Calculated properties

GGA-PBEsol run on TlTaF6 [R-3] finished: bulk modulus = 3 GPa
HSE run on PtIn4 [Im-3m] finished: bulk modulus = 66 GPa
DFT-LDA run on Li6AsBi [P-6m2] finished: bulk modulus = 33 GPa
MACE-MPA-0 (machine-learned potential) run on FeAg2 [Pnma] finished: bulk modulus = 95 GPa
r²SCAN run on antiperovskite Lu3AlC finished: bulk modulus = 94 GPa
r²SCAN run on IrPd7 [Fm-3m] finished: bulk modulus = 209 GPa
GGA-PBEsol run on HfPtO4 [I41md] finished: bulk modulus = 240 GPa
r²SCAN run on Mg3S2Se [R3m] finished: bulk modulus = 56 GPa
PET-OMAD-S+D3(BJ) (machine-learned potential) run on InGa6P3As4 [R3m] finished: bulk modulus = 74 GPa
GGA-PBEsol run on RhPd3 [Pmmn], at the lattice parameters of RhNi3 finished: bulk modulus = 665 GPa
PET-MAD-S 1.6 (machine-learned potential) run on CdHg2S2Se [Cmc21] finished: bulk modulus = 53 GPa
rev-vdW-DF2 run on TiAg [P4/mmm] finished: bulk modulus = 120 GPa
PET-OMat-S (machine-learned potential) run on Ta3TiMn8Ga4 [Pm-3m] finished: bulk modulus = 186 GPa
GGA-PBEsol run on lithium orthothiophosphate [I-42m] finished: bulk modulus = 35 GPa
PET-OMat-S (machine-learned potential) run on Hf2Zr5C3N4 [R3m] finished: bulk modulus = 233 GPa
MACE-MPA-0 (machine-learned potential) run on Ag3AuHg2O8 [P-1] finished: bulk modulus = 81 GPa
PET-OMat-S (machine-learned potential) run on Co5NiSn6 [Cmmm] finished: bulk modulus = 112 GPa
GGA-PBEsol run on ZrCr2AlC2 [P6_3/mmc], at the lattice parameters of TiCr2AlC2 finished: bulk modulus = 280 GPa
r²SCAN run on Mn2Rh3Ge [P-3m1], P = 6 GPa finished: bulk modulus = 226 GPa
DFT-LDA run on NbMo [Pm-3m] finished: bulk modulus = 243 GPa
HSE run on W4Ag [I4/m] finished: bulk modulus = 269 GPa
WC run on anti-ReO3-type trisodium nitride finished: bulk modulus = 25 GPa
GGA-PBEsol run on YFeCd5 [P4/mmm] (remark: not the ground state) finished: bulk modulus = 68 GPa
r²SCAN run on MnFe4Pt3Pd4 [Pmmm] (remark: not the ground state) finished: bulk modulus = 190 GPa